Computed values

formula; symmetry; system; theory; remark; result
Ba2ScO3F; I4mm, No. 107; scandium vacancy defect; hybrid DFT (HSE06); -; transition level ε(+3/+1) measured from the VBM 0.63 eV
AgZnF3; Pm-3m, No. 221; p-type transport; HSE06 + spin-orbit coupling; -; "Seebeck coefficient at 600 K and a carrier concentration of 1e+18 cm⁻³ 910 uV/K; Seebeck coefficient at 600 K and a carrier concentration of 1e+19 cm⁻³ 712 uV/K; Seebeck coefficient at 600 K and a carrier concentration of 1e+20 cm⁻³ 513 uV/K; Seebeck coefficient at 600 K and a carrier concentration of 1e+21 cm⁻³ 316 uV/K"
VNi2Pt2; C2/m; -; r2SCAN + spin-orbit coupling; -; "magneto-crystalline anisotropy energy density K_MCA 0.45 MJ/m³; magnetocrystalline anisotropy (MCA) 0.060 meV per magnetic atom"
Ga2Te2Se; Cc, No. 9; -; r2SCAN+rVV10 and r2SCAN; -; polaron mass for electrons 0.18 m₀
YRhIr2B; P4/mmm; 193Ir Mössbauer spectrum; DFT (r2SCAN); -; "QS(Ir) -2.34 mm/s; electric field gradient V_zz at Ir -14.8 ×10²¹ V/m²; η_Q(Ir) 0.35"
single-layer BiOI/Au(111) interface; -; -; r2SCAN+rVV10 with HSE06 band edges; this method failed a lab check: a barrier's change between two contacts, against spectra; E_c − E_F at the interface -0.328 eV
Co2MnO6; C2/m, No. 12; -; r2SCAN+U+rVV10; -; "convex hull distance ΔE_hull 163 meV per atom; D_calc 4.91 g cm⁻³"
CuNbO3; C2/m, No. 12; fluorine substitutional on oxygen, 4i site at (0.32, 0, 0.98), under the growth conditions most favorable for the defect; r2SCAN with HSE06 band edges; further charges may be stable; formation energy E_f of the defect with charge +1 for a Fermi level at the top of the valence band -0.25 eV
PdIrTeO6; P-31c, No. 163; -; DFT (r2SCAN); -; DOS(E_F) (with SOC) 0.10 per eV per atom
TiFeAs; P-62m; -; r2SCAN + spin-orbit coupling; -; "orbital contribution to the Ti magnetic moment with spins oriented along the c axis 0.000 μ_B; orbital contribution to the Fe magnetic moment with spins oriented along the c axis 0.048 μ_B; titanium orbital moment m_orb for S ∥ a 0.002 μ_B; iron orbital moment m_orb for S ∥ a 0.050 μ_B"
PdPtAgAl; P4mm, No. 99; -; DFT (r2SCAN); -; "electric field gradient V_zz at Pt 11.0 ×10²¹ V/m²; η_Q(Pt) 0.00"
Sc5Co4Ir; P4/mmm, No. 123; -; DFT (r2SCAN); -; "electric field gradient V_zz at Ir -5.38 ×10²¹ V/m²; η_Q(Ir) 0.00; magnitude of the Ir quadrupole coupling constant 106 MHz; highest zero-field quadrupole resonance frequency of the Ir nuclei 53.0 MHz"
Ca2TaPt4Ge3; P-4m2; -; DFT (r2SCAN); -; electric field gradient V_zz at Ta -1.02 ×10²¹ V/m²
Cs9InO4; I4/mcm, No. 140; -; r2SCAN+rVV10; -; mean atomic volume 56.0 Å³ per atom
CrFeRuGa; Imm2, No. 44; -; DFT (r2SCAN); -; "μ_0M_s 0.11 T; spin polarization at the Fermi level -47 %"
La2ZnO4; Pnma, No. 62; electron transport; HSE06 + spin-orbit coupling; -; Seebeck coefficient at 600 K and a carrier concentration of 1e+21 cm⁻³ -28 uV/K